Calculated properties

Mn2Sn3O8 [C2/m], (1 0 0) surface, 10.0 Å thick film | HSE | average nearest-neighbor distance 2.022 Å | z_max − z_min of the slab's atomic positions 8.156 Å | min. internuclear distance 1.952 Å
BaAu2SnSb [I-4m2], neutral Sb vacancy, 25-atom cell | r2SCAN+SOC | density of states within about 0.4 eV of the Fermi energy 0.440 states/eV per atom
In2GaPSb2 [I-4m2], neutral gallium-on-antimony antisite (GaSb), 30-atom supercell | r²SCAN | average outward breathing displacement of the defect's nearest neighbours -0.160 Å | largest displacement magnitude among host-lattice atoms 0.264 Å
PdBr3 [C2/m], free-standing 2D crystal, 1 layer thick | rVV10 | E_vac − E_F 5.87 eV